Crystal	Case	Functional	Result
first intermediate (IM1) of the aqueous SiF$_{3}$-N(CH$_{3}$)$_{2}$ + HF reaction (Si–N cleavage, SiCN cluster model)	3 further explicit waters, etchant at 1 mol/L, associative path; at this point: adduct	B3LYP-D4/C-PCM	Si(central)–N(leaving) bond length 1.751 angstrom
second TS of Si-N bond breaking in the Si₃N₄ model cluster Si(NHSiH$_{3}$)$_{2}$F-NHSiH$_{3}$ by HF together with H$_{3}$PO$_{4}$ in aqueous solution	3 further explicit waters, etchant at 1 mol/L, its parts already together, associative path; at this point: H transfer	B3LYP-D4/C-PCM	Si(central)–N(leaving) bond length 1.790 angstrom; magnitude of the imaginary wavenumber 957 cm-1
the third intermediate in the aqueous cleavage of the Si-N bond of Si(NH2)2(OH)-NHSiH3 (a cluster model of silicon nitride) by HF2⁻	1 further explicit water, etchant at 1 mol/L, associative path; at this point: adduct	B3LYP-D4/C-PCM	Si(central)–N(leaving) bond length 1.988 angstrom; Si–F bond distance (new bond) 1.666 angstrom; angle between the newly formed bond and the leaving-group bond 88 deg
second transition state in the aqueous cleavage of the Si-N bond of Si(CH3)(NH2)2-NHSiH3 (a cluster model of SiCN) by F⁻ with NH4⁺	3 further explicit waters, etchant at 1 mol/L, its parts already together, associative path; at this point: 2 H transfers	B3LYP-D4/C-PCM	Si(central)–N(leaving) bond length 1.754 angstrom; magnitude of the imaginary wavenumber 938 cm-1
second TS of Si-N bond breaking in the Si₃N₄ model cluster Si(NH$_{2}$)$_{2}$(OH)-N(SiH$_{3}$)$_{2}$ by HF together with HCl in aqueous solution	3 further explicit waters, etchant at 1 mol/L, its parts already together, associative path; at this point: H transfer	B3LYP-D4/C-PCM	Si(central)–N(leaving) bond length 1.753 angstrom; magnitude of the imaginary wavenumber 486 cm-1
second intermediate in the aqueous cleavage of the Si-N bond of SiF2-NH in the ring SiF2NH(SiH2NH)3 (a cluster model of silicon nitride) by H3PO4	3 further explicit waters, etchant at 1 mol/L, associative path; at this point: adduct	B3LYP-D4/C-PCM	Si(central)–N(leaving) bond length 1.858 angstrom; Si–O bond distance (new bond) 1.767 angstrom; angle between the newly formed bond and the leaving-group bond 90 deg
second transition state in the aqueous cleavage of the Si-N bond of Si(NH2)(OH)2-NH2 (a cluster model of silicon nitride) by HO2⁻ (keeping its O-O bond)	3 further explicit waters, etchant at 1 mol/L, associative path; at this point: 2 H transfers	B3LYP-D4/C-PCM	Si(central)–N(leaving) bond length 1.882 angstrom; magnitude of the imaginary wavenumber 968 cm-1
the third transition state in the aqueous cleavage of the Si-N bond of Si(NH2)2F-N(SiH3)2 (a cluster model of silicon nitride) by H2PO4⁻	3 further explicit waters, etchant at 1 mol/L, associative path; at this point: Si-O forms and H transfer	B3LYP-D4/C-PCM	Si(central)–N(leaving) bond length 1.737 angstrom; magnitude of the imaginary wavenumber 60 cm-1; Si-O distance (forming bond) 2.941 angstrom; angle between the forming bond and the leaving-group bond 175 deg
first intermediate on the H$_{3}$O⁺ acid-hydrolysis route for aqueous cleavage of the Si–N bond of SiF$_{3}$–NHBH$_{2}$ (cluster model of SiBN)	3 further explicit waters, etchant at 1 mol/L, associative path; at this point: adduct	B3LYP-D4/C-PCM	Si(central)–N(leaving) bond length 1.735 angstrom; Si–O bond distance (new bond) 1.864 angstrom; angle between the newly formed bond and the leaving-group bond 94 deg
second reaction intermediate for cleaving the Si–N bond of SiF$_{3}$–N(SiH$_{3}$)$_{2}$ (a cluster representing silicon nitride) with F⁻ in water	1 further explicit water, etchant at 1 mol/L, associative path; at this point: adduct	B3LYP-D4/C-PCM	Si(central)–N(leaving) bond length 1.788 angstrom; Si–O bond distance (new bond) 2.126 angstrom; angle between the newly formed bond and the leaving-group bond 180 deg